DFT results

C15H13Cl2N5Zn (C2/c, No. 15) was studied in HSE06, where its calculated least direct gap equals 3.56 eV and its calculated band gap with spin-orbit coupling equals 3.53 eV.